Relaxed structures from a DFT study of Nb on Hf's site next to interstitial H in HfO2 (P21/c)

They can include metastable forms and reference structures, such as a clean host or a free molecule. Learned potentials proposed many of the starting structures, and made any amorphous part.

A periodic cell (HHf47NbO96, charge +1, net moment 1 μB), relaxed in HSE06:
145
Lattice="-4.2463 10.3485 -5.2284 4.2463 10.3485 5.2284 11.134 -5.1742 -5.2284" pbc="T T T"
Hf 7.762 7.579 -8.982
O 6.285 6.417 -7.946
O 6.666 3.894 -7.721
O 6.715 9.077 -7.724
O 3.41 6.869 -7.054
O 8.515 1.73 -7.029
O 8.467 7.06 -6.872
Hf 5.089 2.778 -6.762
Hf -0.006 7.985 -6.753
Hf 5.1 7.973 -6.755
H 8.084 7.828 -6.408
Hf 7.338 0.214 -6.317
Hf 7.27 5.3 -6.27
Hf 2.211 5.384 -6.316
Hf 2.215 10.56 -6.316
Hf 7.344 10.58 -6.317
O 9.062 4.366 -6.077
O 9.065 -0.866 -6.033
O 3.93 4.287 -6.016
O 9.053 9.418 -6.023
O -1.196 9.487 -6.012
O 3.937 9.466 -6.03
O 10.885 6.562 -5.356
O 10.9 -3.831 -5.342
O 5.77 1.336 -5.338
O 10.899 1.338 -5.344
O 0.644 6.507 -5.344
O 5.751 6.498 -5.339
O 0.645 11.676 -5.337
O 5.775 11.676 -5.349
O 10.894 11.675 -5.343
O 6.248 3.847 -5.115
O 1.122 9.019 -5.116
O 6.26 9 -5.12
O 8.079 0.867 -4.426
O 8.052 6.032 -4.416
O 2.951 6.052 -4.428
O -2.185 11.226 -4.357
O 2.969 11.219 -4.438
O 8.092 11.221 -4.442
Hf 9.793 -0.205 -4.145
Hf 4.651 4.959 -4.127
Hf 9.79 4.975 -4.146
Hf -0.449 10.138 -4.134
Hf 4.678 10.127 -4.142
Hf 9.797 10.127 -4.142
Hf 9.798 15.301 -4.14
Hf 6.9 2.365 -3.69
Hf 12.025 2.38 -3.705
Hf 6.885 7.54 -3.673
Hf 12.028 7.547 -3.701
Hf 1.772 7.552 -3.703
Hf 1.794 12.719 -3.714
Hf 6.892 12.718 -3.708
Hf 12.028 12.715 -3.698
O 8.637 -1.721 -3.415
O 3.478 3.467 -3.395
O 8.624 3.459 -3.435
O -1.633 8.629 -3.42
O 3.491 8.636 -3.411
O 8.609 8.633 -3.41
O -1.581 13.77 -3.355
O 3.507 13.805 -3.423
O 8.61 13.809 -3.415
O 10.459 1.25 -2.728
O 5.326 1.253 -2.722
O 0.197 6.444 -2.728
O 5.318 6.425 -2.715
O 10.453 6.427 -2.737
O 0.201 11.635 -2.725
O 5.328 11.599 -2.733
O 10.452 11.592 -2.728
O 5.332 16.781 -2.729
O 5.816 -1.259 -2.503
O 0.674 3.927 -2.499
O 5.803 3.913 -2.504
O 10.933 3.916 -2.504
O 0.676 9.112 -2.506
O 5.802 9.087 -2.495
O 10.935 9.09 -2.515
O 0.737 14.281 -2.53
O 5.813 14.264 -2.502
O 2.507 1.71 -1.795
O 7.649 1.709 -1.821
O 12.777 1.706 -1.821
O 2.515 6.885 -1.813
O 7.64 6.886 -1.803
O 12.77 6.884 -1.822
O 7.638 12.044 -1.828
O 2.524 12.061 -1.824
O 2.521 17.251 -1.81
Hf -0.901 2.804 -1.543
Hf 4.231 2.797 -1.521
Hf 9.361 2.807 -1.533
Hf -0.895 7.985 -1.535
Hf 4.225 7.979 -1.52
Hf 9.358 7.977 -1.528
Nb -0.761 13.214 -1.544
Hf 4.237 13.151 -1.529
Hf 1.331 0.208 -1.078
Hf 1.335 5.397 -1.089
Hf 6.458 5.383 -1.082
Hf 11.589 5.386 -1.089
Hf 1.332 10.581 -1.09
Hf 6.454 10.558 -1.082
Hf 1.351 15.758 -1.089
O 3.036 4.283 -0.774
O 8.179 4.3 -0.806
O 13.308 4.298 -0.796
O 3.04 9.476 -0.799
O 8.175 9.47 -0.794
O 3.059 14.655 -0.804
O 4.881 6.502 -0.106
O 10.023 6.506 -0.116
O 4.885 11.678 -0.113
O 0.243 3.845 0.115
O 5.366 3.842 0.105
O 10.492 3.842 0.109
O 0.218 9.034 0.107
O 5.358 9.017 0.118
O 10.496 9.019 0.108
O 0.249 14.19 0.082
O 5.369 14.189 0.116
O 0.238 19.367 0.124
O 2.07 6.035 0.812
O 7.201 6.049 0.804
O 12.343 6.055 0.795
O 2.065 11.223 0.796
O 7.206 11.232 0.798
O 2.074 16.394 0.803
Hf 3.803 4.971 1.083
Hf 8.923 4.963 1.084
Hf 3.787 10.136 1.087
Hf 8.919 10.134 1.086
Hf 3.799 15.311 1.085
Hf 11.148 7.545 1.522
Hf 6.025 7.552 1.529
Hf 6.015 12.718 1.533
O 2.609 8.636 1.814
O 7.737 8.646 1.823
O 2.61 13.812 1.807
O 4.453 6.436 2.504
O 4.444 11.606 2.502
O 4.924 9.1 2.737
Hf 3.356 7.975 3.701

A periodic cell (HHf47NbO96), relaxed in HSE06:
145
Lattice="-4.2463 10.3485 -5.2284 4.2463 10.3485 5.2284 11.134 -5.1742 -5.2284" pbc="T T T"
Hf 7.782 7.544 -8.924
O 6.209 6.429 -7.951
O 6.661 3.899 -7.687
O 6.687 9.094 -7.721
O 8.543 1.698 -7.053
O 8.531 6.881 -7.045
O 3.357 6.96 -7.035
Hf -0.015 7.984 -6.758
Hf 5.11 7.982 -6.752
Nb 5.042 2.795 -6.672
Hf 7.36 0.209 -6.335
Hf 2.214 5.416 -6.345
Hf 7.338 5.383 -6.317
Hf 2.214 10.57 -6.32
Hf 7.34 10.563 -6.31
O 4.035 4.477 -6.201
O 9.068 -0.892 -6.018
O 9.066 4.298 -6.027
O -1.204 9.465 -6.019
O 3.937 9.491 -6.026
O 9.053 9.471 -6.014
O 5.839 1.296 -5.387
O 10.89 -3.85 -5.332
O 10.903 1.328 -5.346
O 0.637 6.512 -5.35
O 5.78 6.516 -5.344
O 10.902 6.504 -5.344
O 0.646 11.682 -5.35
O 5.768 11.683 -5.341
O 10.892 11.681 -5.332
H 4.294 2.677 -5.161
O 6.281 3.844 -5.134
O 1.12 9.022 -5.118
O 6.242 9.023 -5.107
O 2.964 6.052 -4.463
O 8.102 0.872 -4.433
O 8.088 6.049 -4.429
O -2.161 11.236 -4.433
O 2.964 11.234 -4.434
O 8.08 11.23 -4.419
Hf 4.665 4.931 -4.18
Hf 9.809 -0.217 -4.141
Hf 9.802 4.959 -4.144
Hf -0.453 10.131 -4.14
Hf 4.675 10.137 -4.14
Hf 9.796 10.138 -4.131
Hf 9.786 15.291 -4.101
Hf 6.907 2.365 -3.719
Hf 12.029 2.373 -3.698
Hf 1.778 7.539 -3.714
Hf 6.896 7.537 -3.705
Hf 12.028 7.545 -3.702
Hf 1.775 12.721 -3.701
Hf 6.901 12.729 -3.704
Hf 12.009 12.724 -3.679
O 8.626 -1.712 -3.418
O 8.618 3.463 -3.415
O 3.488 8.64 -3.417
O 8.611 8.639 -3.409
O -1.649 8.651 -3.403
O -1.642 13.824 -3.396
O 3.493 13.813 -3.408
O 3.407 3.552 -3.35
O 8.609 13.795 -3.348
O 5.319 1.269 -2.756
O 5.322 6.405 -2.75
O 10.46 1.258 -2.727
O 0.207 6.431 -2.737
O 10.454 6.433 -2.73
O 0.207 11.605 -2.731
O 5.368 11.603 -2.714
O 10.432 11.616 -2.708
O 5.326 16.78 -2.737
O 5.797 -1.24 -2.508
O 0.663 3.916 -2.495
O 5.794 3.903 -2.52
O 10.93 3.92 -2.494
O 0.682 9.09 -2.503
O 5.798 9.083 -2.493
O 10.932 9.09 -2.505
O 0.682 14.266 -2.496
O 5.811 14.266 -2.498
O 2.519 1.7 -1.819
O 7.641 1.71 -1.828
O 12.776 1.703 -1.815
O 2.525 6.866 -1.836
O 7.635 6.883 -1.817
O 12.774 6.869 -1.816
O 2.53 12.048 -1.823
O 7.687 12.069 -1.785
O 2.523 17.227 -1.822
Hf -0.893 2.794 -1.52
Hf 4.225 2.811 -1.529
Hf 9.357 2.8 -1.532
Hf -0.888 7.979 -1.53
Hf 4.228 7.966 -1.535
Hf 9.357 7.972 -1.532
Hf -0.895 13.153 -1.523
Hf 4.236 13.156 -1.523
Hf 1.328 0.216 -1.077
Hf 1.335 5.385 -1.087
Hf 6.453 5.381 -1.099
Hf 11.588 5.386 -1.079
Hf 6.446 10.543 -1.068
Hf 1.337 10.562 -1.089
Hf 1.332 15.741 -1.079
O 3.038 4.284 -0.766
O 8.171 4.294 -0.802
O 13.284 4.271 -0.754
O 3.047 9.455 -0.79
O 8.173 9.478 -0.804
O 3.047 14.642 -0.792
O 4.89 6.506 -0.12
O 10.014 6.499 -0.121
O 4.881 11.682 -0.113
O 0.249 3.84 0.12
O 5.365 3.846 0.111
O 10.489 3.838 0.119
O 0.244 9.016 0.116
O 5.368 9.022 0.117
O 10.487 9.011 0.107
O 0.236 14.194 0.117
O 5.38 14.198 0.106
O 0.229 19.371 0.139
O 7.201 6.05 0.79
O 12.321 6.042 0.819
O 2.088 6.068 0.792
O 2.083 11.229 0.792
O 7.185 11.211 0.811
O 2.074 16.405 0.801
Hf 3.792 4.959 1.094
Hf 8.915 4.961 1.081
Hf 3.789 10.132 1.093
Hf 8.92 10.135 1.08
Hf 3.79 15.309 1.088
Hf 6.022 7.542 1.529
Hf 11.149 7.56 1.521
Hf 6.011 12.723 1.537
O 7.736 8.639 1.811
O 2.6 8.654 1.839
O 2.604 13.814 1.82
O 4.448 6.433 2.506
O 4.445 11.602 2.504
O 4.921 9.09 2.74
Hf 3.35 7.978 3.715

A periodic cell (HHf47NbO96, charge -1, net moment 1 μB), relaxed in HSE06:
145
Lattice="-4.2463 10.3485 -5.2284 4.2463 10.3485 5.2284 11.134 -5.1742 -5.2284" pbc="T T T"
Hf 7.78 7.546 -8.923
O 6.2 6.444 -7.954
O 6.724 3.932 -7.748
O 6.688 9.098 -7.72
O 8.55 1.704 -7.053
O 8.533 6.89 -7.051
O 3.337 6.997 -7.028
Hf -0.014 7.984 -6.762
Hf 5.109 7.984 -6.75
Nb 5.1 2.811 -6.66
Hf 7.353 0.221 -6.331
Hf 2.22 5.423 -6.342
Hf 7.336 5.382 -6.328
Hf 2.211 10.576 -6.322
Hf 7.341 10.566 -6.307
O 4.022 4.548 -6.195
O 9.066 -0.888 -6.02
O 9.088 4.315 -6.042
O -1.202 9.468 -6.023
O 3.939 9.503 -6.032
O 9.055 9.472 -6.016
O 10.893 -3.847 -5.334
O 5.844 1.251 -5.335
O 10.911 1.331 -5.348
O 0.626 6.518 -5.347
O 5.789 6.529 -5.348
O 10.908 6.508 -5.344
O 0.64 11.683 -5.342
O 5.772 11.683 -5.341
O 10.894 11.681 -5.338
O 6.365 3.881 -5.135
O 1.123 9.025 -5.121
O 6.243 9.028 -5.108
H 4.389 2.791 -5.05
O 2.953 6.058 -4.452
O 8.126 0.89 -4.437
O 8.108 6.067 -4.44
O -2.165 11.23 -4.429
O 2.958 11.238 -4.436
O 8.086 11.228 -4.425
Hf 4.641 4.878 -4.227
Hf 9.81 -0.214 -4.142
Hf 9.798 4.959 -4.147
Hf -0.452 10.131 -4.141
Hf 4.676 10.142 -4.143
Hf 9.799 10.134 -4.125
Hf 9.795 15.287 -4.102
Hf 6.898 2.369 -3.727
Hf 12.031 2.375 -3.697
Hf 1.779 7.539 -3.715
Hf 6.888 7.527 -3.711
Hf 12.026 7.542 -3.699
Hf 1.772 12.722 -3.7
Hf 6.922 12.723 -3.67
Hf 12.006 12.728 -3.679
O 8.627 -1.709 -3.424
O 8.624 3.464 -3.415
O -1.629 8.635 -3.417
O 3.489 8.642 -3.42
O 8.608 8.641 -3.405
O -1.641 13.825 -3.396
O 3.483 13.821 -3.407
O 8.641 13.781 -3.362
O 3.351 3.591 -3.294
O 5.325 6.394 -2.757
O 5.309 1.272 -2.738
O 10.465 1.259 -2.727
O 0.211 6.43 -2.736
O 10.457 6.425 -2.73
O 0.205 11.606 -2.729
O 5.324 11.607 -2.728
O 10.459 11.591 -2.722
O 5.321 16.787 -2.745
O 5.795 -1.232 -2.512
O 0.65 3.918 -2.489
O 5.785 3.885 -2.528
O 10.936 3.916 -2.49
O 0.687 9.095 -2.503
O 5.801 9.087 -2.498
O 10.932 9.079 -2.499
O 0.68 14.269 -2.495
O 5.801 14.275 -2.501
O 2.514 1.697 -1.813
O 7.642 1.709 -1.834
O 12.78 1.705 -1.815
O 2.525 6.872 -1.83
O 7.638 6.871 -1.824
O 12.772 6.869 -1.811
O 2.524 12.055 -1.82
O 7.623 12.055 -1.791
O 2.522 17.227 -1.822
Hf -0.897 2.797 -1.518
Hf 4.218 2.814 -1.525
Hf 9.359 2.798 -1.53
Hf -0.885 7.981 -1.533
Hf 4.237 7.964 -1.542
Hf 9.353 7.972 -1.53
Hf -0.896 13.154 -1.521
Hf 4.241 13.156 -1.526
Hf 1.326 0.213 -1.079
Hf 1.338 5.386 -1.088
Hf 6.446 5.377 -1.114
Hf 11.586 5.381 -1.075
Hf 1.339 10.563 -1.087
Hf 6.459 10.566 -1.081
Hf 1.334 15.743 -1.077
O 8.167 4.286 -0.803
O 13.291 4.278 -0.762
O 3.049 9.456 -0.797
O 8.168 9.462 -0.792
O 3.045 14.64 -0.793
O 3.029 4.28 -0.745
O 4.888 6.496 -0.128
O 10.011 6.493 -0.124
O 4.876 11.68 -0.114
O 0.249 3.842 0.121
O 5.364 3.844 0.109
O 10.489 3.839 0.123
O 0.25 9.017 0.119
O 5.359 9.007 0.117
O 10.491 8.998 0.106
O 0.237 14.194 0.121
O 5.373 14.198 0.108
O 0.236 19.366 0.114
O 7.199 6.049 0.779
O 12.318 6.036 0.827
O 2.088 6.069 0.797
O 2.084 11.225 0.795
O 7.183 11.214 0.821
O 2.075 16.401 0.8
Hf 3.793 4.96 1.096
Hf 8.916 4.959 1.078
Hf 3.797 10.129 1.085
Hf 8.925 10.143 1.078
Hf 3.79 15.31 1.086
Hf 6.026 7.541 1.521
Hf 11.149 7.561 1.519
Hf 6.008 12.723 1.54
O 7.734 8.635 1.813
O 2.603 8.653 1.834
O 2.602 13.811 1.819
O 4.451 6.437 2.502
O 4.443 11.603 2.503
O 4.925 9.093 2.732
Hf 3.354 7.98 3.711

A periodic cell (HHf47NbO96, charge +1, net moment 1 μB), relaxed in DD-r2SCAN (22% exact exchange):
145
Lattice="-4.2408 10.328 -5.2028 4.2408 10.328 5.2028 11.0645 -5.164 -5.2028" pbc="T T T"
Hf 7.698 7.565 -8.938
O 6.224 6.405 -7.902
O 6.619 3.89 -7.689
O 6.667 9.062 -7.691
O 8.438 1.749 -6.975
O 3.357 6.877 -7.001
O 8.393 7.057 -6.824
Hf 5.047 2.77 -6.728
Hf -0.024 7.966 -6.72
Hf 5.058 7.953 -6.723
H 8.005 7.818 -6.366
Hf 7.284 0.21 -6.287
Hf 2.181 5.37 -6.286
Hf 2.186 10.536 -6.286
Hf 7.288 10.559 -6.286
Hf 7.219 5.288 -6.244
O 9.017 4.381 -6.068
O 9.018 -0.843 -6.022
O 3.908 4.3 -6.006
O 9.004 9.424 -6.008
O -1.193 9.488 -6.001
O 3.917 9.468 -6.019
O 10.826 -3.823 -5.311
O 5.721 1.334 -5.307
O 10.824 1.337 -5.313
O 0.62 6.496 -5.312
O 5.704 6.487 -5.309
O 10.812 6.549 -5.323
O 0.622 11.654 -5.308
O 5.725 11.655 -5.318
O 10.82 11.654 -5.312
O 6.208 3.835 -5.096
O 1.11 8.999 -5.097
O 6.224 8.979 -5.101
O 8.013 0.844 -4.385
O 2.91 6.019 -4.388
O 7.989 6.001 -4.378
O 2.929 11.175 -4.398
O 8.026 11.181 -4.402
O -2.2 11.184 -4.318
Hf 9.736 -0.201 -4.124
Hf 4.619 4.952 -4.107
Hf 9.734 4.969 -4.126
Hf -0.457 10.121 -4.113
Hf 4.647 10.11 -4.122
Hf 9.739 10.111 -4.121
Hf 9.741 15.274 -4.12
Hf 6.855 2.363 -3.673
Hf 11.955 2.379 -3.688
Hf 1.752 7.54 -3.685
Hf 6.84 7.527 -3.655
Hf 11.959 7.536 -3.683
Hf 1.775 12.696 -3.697
Hf 6.847 12.697 -3.689
Hf 11.958 12.693 -3.681
O 8.601 -1.74 -3.418
O 3.467 3.438 -3.398
O 8.587 3.432 -3.438
O -1.619 8.59 -3.422
O 3.48 8.598 -3.413
O 8.573 8.595 -3.411
O -1.574 13.726 -3.354
O 3.496 13.757 -3.425
O 8.573 13.761 -3.417
O 5.287 1.248 -2.704
O 10.394 1.246 -2.71
O 0.183 6.428 -2.709
O 5.278 6.409 -2.697
O 10.388 6.413 -2.717
O 0.19 11.606 -2.709
O 5.289 11.573 -2.714
O 10.387 11.568 -2.71
O 5.292 16.746 -2.711
O 5.787 -1.254 -2.496
O 0.671 3.921 -2.492
O 5.775 3.908 -2.497
O 10.88 3.911 -2.498
O 0.674 9.094 -2.498
O 5.773 9.071 -2.489
O 10.881 9.074 -2.507
O 5.784 14.239 -2.495
O 0.731 14.256 -2.522
O 2.476 1.727 -1.768
O 7.592 1.727 -1.793
O 12.695 1.724 -1.794
O 2.483 6.892 -1.785
O 7.584 6.892 -1.776
O 12.688 6.892 -1.794
O 7.581 12.042 -1.8
O 2.492 12.059 -1.796
O 2.489 17.238 -1.782
Hf -0.898 2.795 -1.534
Hf 4.209 2.788 -1.514
Hf 9.314 2.798 -1.525
Hf -0.893 7.965 -1.527
Hf 4.203 7.96 -1.513
Hf 9.311 7.957 -1.52
Hf 4.215 13.121 -1.521
Nb -0.763 13.183 -1.536
Hf 1.321 0.204 -1.073
Hf 1.324 5.383 -1.084
Hf 6.423 5.369 -1.078
Hf 11.529 5.372 -1.084
Hf 6.419 10.534 -1.077
Hf 1.322 10.555 -1.085
Hf 1.341 15.723 -1.084
O 3.034 4.294 -0.788
O 8.152 4.312 -0.821
O 13.257 4.311 -0.811
O 3.039 9.478 -0.814
O 8.148 9.472 -0.809
O 3.057 14.647 -0.818
O 4.852 6.491 -0.101
O 9.968 6.495 -0.11
O 4.856 11.657 -0.107
O 0.249 3.834 0.108
O 5.347 3.831 0.1
O 10.449 3.833 0.103
O 0.224 9.013 0.101
O 5.34 8.996 0.112
O 10.452 8.999 0.102
O 0.256 14.16 0.079
O 5.35 14.159 0.11
O 0.245 19.327 0.118
O 2.049 6.002 0.826
O 7.155 6.016 0.818
O 12.271 6.021 0.81
O 2.043 11.179 0.811
O 7.159 11.189 0.812
O 2.053 16.34 0.818
Hf 3.789 4.964 1.078
Hf 8.885 4.956 1.079
Hf 3.775 10.12 1.082
Hf 8.881 10.117 1.081
Hf 3.786 15.284 1.08
Hf 5.999 7.54 1.521
Hf 11.097 7.533 1.514
Hf 5.989 12.696 1.525
O 2.617 8.598 1.786
O 7.72 8.608 1.796
O 2.619 13.763 1.78
O 4.432 6.421 2.496
O 4.424 11.58 2.495
O 4.916 9.084 2.717
Hf 3.353 7.956 3.683

A periodic cell (HHf47NbO96), relaxed in DD-r2SCAN (22% exact exchange):
145
Lattice="-4.2408 10.328 -5.2028 4.2408 10.328 5.2028 11.0645 -5.164 -5.2028" pbc="T T T"
Hf 7.715 7.533 -8.88
O 6.149 6.415 -7.907
O 6.612 3.895 -7.656
O 6.636 9.078 -7.688
O 8.465 1.715 -7
O 8.453 6.888 -6.992
O 3.306 6.964 -6.983
Hf -0.034 7.965 -6.725
Hf 5.065 7.963 -6.718
Nb 4.999 2.785 -6.642
Hf 7.304 0.204 -6.303
Hf 2.184 5.401 -6.314
Hf 7.281 5.37 -6.286
Hf 2.182 10.546 -6.29
Hf 7.284 10.539 -6.281
O 4.008 4.48 -6.185
O 9.02 -0.869 -6.006
O 9.015 4.309 -6.014
O -1.204 9.465 -6.006
O 3.913 9.492 -6.015
O 9.004 9.472 -6.002
O 5.79 1.294 -5.355
O 10.813 -3.84 -5.301
O 10.827 1.328 -5.315
O 0.612 6.5 -5.319
O 5.729 6.506 -5.312
O 10.826 6.493 -5.313
O 0.619 11.661 -5.318
O 5.716 11.663 -5.31
O 10.816 11.66 -5.3
H 4.245 2.677 -5.143
O 6.237 3.833 -5.112
O 1.105 9.002 -5.099
O 6.202 9.004 -5.087
O 8.034 0.849 -4.391
O 2.925 6.026 -4.429
O 8.02 6.017 -4.389
O -2.178 11.194 -4.393
O 2.921 11.192 -4.395
O 8.013 11.189 -4.384
Hf 4.631 4.928 -4.157
Hf 9.75 -0.213 -4.119
Hf 9.742 4.953 -4.123
Hf -0.462 10.115 -4.12
Hf 4.64 10.12 -4.12
Hf 9.737 10.122 -4.111
Hf 9.726 15.266 -4.081
Hf 6.861 2.363 -3.701
Hf 11.957 2.372 -3.68
Hf 1.756 7.528 -3.697
Hf 6.849 7.527 -3.687
Hf 11.956 7.534 -3.684
Hf 1.752 12.7 -3.683
Hf 6.852 12.706 -3.689
Hf 11.937 12.703 -3.661
O 8.587 -1.73 -3.419
O 8.58 3.436 -3.416
O -1.638 8.614 -3.404
O 3.474 8.604 -3.418
O 8.572 8.603 -3.41
O -1.632 13.777 -3.395
O 3.479 13.767 -3.41
O 8.567 13.751 -3.351
O 3.386 3.538 -3.337
O 5.276 1.268 -2.738
O 10.394 1.254 -2.709
O 0.191 6.417 -2.718
O 5.28 6.392 -2.731
O 10.388 6.419 -2.712
O 0.19 11.581 -2.712
O 5.321 11.579 -2.698
O 10.365 11.593 -2.689
O 5.285 16.745 -2.719
O 5.767 -1.234 -2.502
O 0.656 3.911 -2.487
O 5.764 3.899 -2.512
O 10.875 3.915 -2.488
O 0.678 9.074 -2.497
O 5.768 9.068 -2.486
O 10.876 9.075 -2.498
O 0.677 14.241 -2.489
O 5.78 14.239 -2.492
O 2.488 1.714 -1.793
O 7.582 1.728 -1.8
O 12.693 1.72 -1.789
O 2.494 6.87 -1.811
O 7.577 6.891 -1.79
O 12.691 6.877 -1.79
O 2.497 12.045 -1.796
O 7.627 12.057 -1.773
O 2.491 17.213 -1.796
Hf -0.892 2.786 -1.511
Hf 4.2 2.805 -1.519
Hf 9.307 2.792 -1.524
Hf 4.204 7.947 -1.527
Hf -0.887 7.96 -1.522
Hf 9.307 7.954 -1.524
Hf -0.895 13.124 -1.514
Hf 4.211 13.127 -1.516
Hf 1.316 0.212 -1.071
Hf 1.323 5.371 -1.081
Hf 6.415 5.369 -1.094
Hf 11.524 5.373 -1.075
Hf 1.325 10.538 -1.084
Hf 6.409 10.521 -1.065
Hf 1.32 15.708 -1.074
O 3.031 4.293 -0.773
O 8.142 4.306 -0.816
O 13.23 4.284 -0.768
O 3.042 9.456 -0.804
O 8.143 9.479 -0.816
O 3.043 14.633 -0.806
O 4.857 6.495 -0.114
O 9.957 6.489 -0.115
O 4.851 11.661 -0.108
O 0.253 3.83 0.115
O 5.345 3.837 0.106
O 10.442 3.83 0.111
O 0.248 8.997 0.11
O 5.347 9.002 0.112
O 10.442 8.991 0.101
O 0.24 14.164 0.112
O 5.36 14.169 0.101
O 0.233 19.331 0.133
O 2.065 6.038 0.807
O 7.153 6.019 0.804
O 12.247 6.011 0.832
O 2.06 11.188 0.805
O 7.143 11.178 0.82
O 2.051 16.354 0.815
Hf 3.777 4.953 1.091
Hf 8.875 4.955 1.076
Hf 3.775 10.116 1.087
Hf 8.881 10.12 1.074
Hf 3.776 15.282 1.083
Hf 5.994 7.531 1.522
Hf 11.096 7.548 1.513
Hf 5.984 12.702 1.53
O 2.605 8.619 1.812
O 7.715 8.605 1.786
O 2.61 13.767 1.793
O 4.427 6.42 2.499
O 4.424 11.578 2.497
O 4.911 9.075 2.721
Hf 3.345 7.96 3.697

A periodic cell (HHf47NbO96, charge -1, net moment 1 μB), relaxed in DD-r2SCAN (22% exact exchange):
145
Lattice="-4.2408 10.328 -5.2028 4.2408 10.328 5.2028 11.0645 -5.164 -5.2028" pbc="T T T"
Hf 7.713 7.534 -8.878
O 6.139 6.43 -7.908
O 6.673 3.929 -7.714
O 6.638 9.081 -7.687
O 8.472 1.72 -6.998
O 8.455 6.895 -6.996
O 3.285 7.002 -6.975
Hf -0.033 7.965 -6.728
Hf 5.063 7.965 -6.715
Nb 5.052 2.801 -6.631
Hf 7.296 0.215 -6.299
Hf 2.19 5.407 -6.311
Hf 7.279 5.369 -6.295
Hf 7.284 10.542 -6.277
Hf 2.178 10.552 -6.291
O 3.998 4.557 -6.178
O 9.019 -0.867 -6.007
O 9.036 4.325 -6.027
O -1.201 9.468 -6.009
O 3.914 9.504 -6.02
O 9.006 9.472 -6.005
O 10.816 -3.838 -5.301
O 5.797 1.249 -5.303
O 10.834 1.329 -5.315
O 0.6 6.506 -5.315
O 5.738 6.518 -5.314
O 10.832 6.497 -5.311
O 0.613 11.662 -5.309
O 5.72 11.662 -5.309
O 10.818 11.66 -5.307
O 6.316 3.868 -5.109
O 1.107 9.005 -5.1
O 6.202 9.009 -5.088
H 4.328 2.782 -5.042
O 8.059 0.866 -4.394
O 2.914 6.032 -4.417
O 8.04 6.035 -4.398
O -2.182 11.188 -4.388
O 2.914 11.195 -4.395
O 8.02 11.186 -4.39
Hf 4.608 4.879 -4.201
Hf 9.751 -0.211 -4.12
Hf 9.739 4.952 -4.125
Hf -0.462 10.114 -4.119
Hf 4.64 10.124 -4.122
Hf 9.739 10.117 -4.105
Hf 9.735 15.261 -4.081
Hf 6.853 2.366 -3.708
Hf 11.958 2.374 -3.678
Hf 1.755 7.528 -3.697
Hf 6.841 7.518 -3.692
Hf 11.954 7.531 -3.68
Hf 1.75 12.7 -3.68
Hf 6.872 12.698 -3.657
Hf 11.934 12.705 -3.66
O 8.588 -1.727 -3.424
O 8.585 3.437 -3.414
O -1.62 8.599 -3.415
O 3.473 8.606 -3.419
O 8.568 8.606 -3.405
O 8.597 13.737 -3.367
O -1.63 13.776 -3.393
O 3.468 13.774 -3.407
O 3.331 3.579 -3.28
O 5.267 1.271 -2.72
O 10.398 1.255 -2.707
O 0.194 6.416 -2.716
O 5.281 6.381 -2.738
O 10.39 6.411 -2.71
O 0.188 11.581 -2.709
O 5.278 11.581 -2.71
O 10.394 11.565 -2.704
O 5.28 16.751 -2.725
O 5.764 -1.226 -2.505
O 0.643 3.913 -2.481
O 5.755 3.881 -2.518
O 10.88 3.911 -2.483
O 0.682 9.078 -2.495
O 5.77 9.071 -2.491
O 10.876 9.062 -2.49
O 0.675 14.243 -2.486
O 5.771 14.248 -2.494
O 2.483 1.712 -1.786
O 7.584 1.727 -1.805
O 12.697 1.722 -1.788
O 2.493 6.875 -1.804
O 7.579 6.878 -1.797
O 12.689 6.876 -1.784
O 7.564 12.037 -1.78
O 2.49 12.051 -1.792
O 2.49 17.212 -1.795
Hf -0.897 2.788 -1.509
Hf 4.193 2.808 -1.514
Hf 9.31 2.79 -1.521
Hf 4.212 7.944 -1.533
Hf -0.886 7.961 -1.524
Hf 9.303 7.953 -1.521
Hf -0.896 13.124 -1.511
Hf 4.216 13.126 -1.517
Hf 1.314 0.209 -1.073
Hf 1.326 5.372 -1.081
Hf 6.409 5.363 -1.107
Hf 11.523 5.368 -1.069
Hf 1.327 10.539 -1.081
Hf 6.42 10.541 -1.076
Hf 1.322 15.709 -1.071
O 3.023 4.29 -0.75
O 8.137 4.298 -0.816
O 13.236 4.291 -0.776
O 3.044 9.456 -0.809
O 8.136 9.461 -0.803
O 3.041 14.631 -0.805
O 4.855 6.485 -0.121
O 9.953 6.483 -0.117
O 4.845 11.659 -0.107
O 0.254 3.831 0.117
O 5.343 3.835 0.106
O 10.442 3.831 0.116
O 0.254 8.997 0.113
O 5.337 8.987 0.112
O 10.446 8.979 0.101
O 0.241 14.163 0.116
O 5.355 14.169 0.104
O 0.239 19.325 0.11
O 2.065 6.038 0.813
O 7.151 6.018 0.795
O 12.244 6.007 0.841
O 2.061 11.183 0.809
O 7.14 11.179 0.831
O 2.053 16.349 0.814
Hf 3.777 4.954 1.095
Hf 8.876 4.952 1.075
Hf 3.782 10.113 1.082
Hf 8.885 10.128 1.073
Hf 3.776 15.283 1.082
Hf 5.998 7.53 1.515
Hf 11.096 7.549 1.512
Hf 5.983 12.702 1.535
O 2.608 8.617 1.809
O 7.713 8.6 1.788
O 2.607 13.764 1.793
O 4.429 6.423 2.496
O 4.422 11.578 2.497
O 4.914 9.077 2.714
Hf 3.349 7.961 3.694
